Cs₂ThSnS₄ [P2/m] by HSE06 => V/N 31.6 Å³/atom
CaGeN [P4/nmm], +3% axial strain along [001] at fixed cross-section by HSE06 => DOS within ~0.2 eV of E_F 0.148 states/eV per atom, strain energy 11.27 meV/atom, uniaxial stress (+ tensile, − compressive) 7.178 GPa
Ca₄LaB₃O₁₀ [Cm], pressure: 5 GPa by HSE06 => calculated minimum vertical band gap 6.307 eV
magnesium thiogallate [P4̄2m] by HSE06 => calculated minimum vertical band gap 3.246 eV
Fr₂ZnF₅ [P4/mmm], -2% uniaxial strain parallel to [110] by r2SCAN+SOC (remark: doubtful: the average over energy may be far from the value at the Fermi level itself, and can even change the other way) => DOS within ~0.2 eV of E_F 0.888 states/eV per atom
CsRb₃TeHI [Imm2] by HSE06 => calculated band gap E_g 2.82 eV
InGa₄AlNP₅ [Cm] by HSE06 => calculated band gap E_g 0.93 eV
Zr₃Au₂Ga [P4/mmm] by r2SCAN+rVV10+SOC => DOS within ~0.2 eV of E_F 0.785 states/eV per atom
Fr₂Tl₂I₃Br [Pm], -1% uniaxial strain parallel to [001] by HSE06 => V/N 51.1 Å³/atom
NbW₃CN₃ [Amm2] by LDA => DOS within ~0.2 eV of E_F 0.363 states/eV per atom
RbNaO [F4̄3m] by vdW-DF-cx => calculated band gap E_g 1.50 eV
La3O2S [P-3m1] by HSE12s => V/N 19.3 Å³/atom
Cs₂LiAlCl₆ [P3̄m1] by r2SCAN+SOC (remark: doubtful: it includes the strain energy of another functional's geometry) => formation enthalpy -2.11 eV atom⁻¹
Sc₄Sb₃Se [Pm3̄m], fixed Sc₄As₃Se cell by r2SCAN => electron-phonon interaction constant lambda 0.184, mean free path of electrons at 300 K 15.18 nm
AgHgAsO₄ [I4̄] by PBEsol (remark: doubtful: two programs disagree under PBEsol) => formation enthalpy -0.65 eV atom⁻¹
AgCd₂InSe₂S₂ [Fmm2] by PBEsol => calculated minimum vertical band gap 0.390 eV